Computed values

baria (space group Fm-3m), temperature: 1200 / PET-OMAD, anharmonic (SCPH) (on a structure that the potential relaxed and DFT didn't) / minimum static SCPH frequency in the supercell at 1200 K with a machine-learning interatomic potential 31 cm-1 / static ω of the softest cell-doubling phonon (T = 1200 K, SCPH, ML potential) 51 cm-1 / static frequency of the lowest Γ-point optical phonon at 1200 K from SCPH with a machine-learned potential 105 cm-1 / static frequency of the lowest Γ-point optical phonon, if polar, at 1200 K from SCPH with a machine-learned potential 105 cm-1 / SCPH anharmonicity score at 1200 K computed with a machine-learned interatomic potential 0.59 / volume at 1200 K from SCPH with a machine-learned potential 22.01 A^3/atom